| compound | symmetry | case | method | surface energy σ [J/m2] |
|---|---|---|---|---|
| SrHgSn | P63mc | (20-23) surface | DFT (r2SCAN) | 0.73 |
| TiCrMnC | P4/nmm | (111) surface | DFT (PBEsol) | 2.66 |
| titanium sesquioxide | Fddd | (010) surface plane | DFT (r2SCAN) | 0.96 |
| Al3 B1 C4 Si1 | R3m | (11-20) surface plane | DFT (r2SCAN) | 1.87 |
| VCrMn4Co6B6 | Amm2 | (231) surface | DFT (r2SCAN) | 2.78 |
| CrCoAl2 intermetallic | P4/mmm | (110) surface plane | DFT (PBEsol) | 2.02 |
| CdSnAs2 | Pna21 | (210) surface | r2SCAN+rVV10 | 0.65 |
| anti-Ruddlesden–Popper Ba4As2O | - | (001) surface plane | r2SCAN+rVV10 | 0.51 |
| thallium tin sulfide (Tl2Sn2S3) | C2/c | (31-1) surface plane | r2SCAN+rVV10 | 0.35 |
| C18H16N4S2 | P21/c | (101) surface plane | r2SCAN+rVV10 | 0.12 |
| barite-type lead chromate | - | (001) surface plane, spin-unpolarized | r2SCAN+rVV10 | 0.46 |
| As4Te4 | P21/c | (100) surface | r2SCAN+rVV10 | 0.18 |